Simulation summary

vdW-DF2 gives Mg2SbI (space group R3m) (remark: without LO-TO splitting) a highest zone-center phonon frequency of 277 cm-1. GGA-PBEsol predicts that Rb4PtPdC4 (space group P-3m1) (+3% biaxial strain in (0001), no Poisson relaxation) (remark: without LO-TO splitting) has a highest zone-center phonon frequency of 1813 cm-1. LDA predicts that alpha-tin selenide (remark: without LO-TO splitting) has a highest zone-center phonon frequency of 183 cm-1. GGA-PBE predicts that a 2D sheet of GeSb2Te4 (GST124) (remark: without LO-TO splitting) has a highest zone-center phonon frequency of 183 cm-1.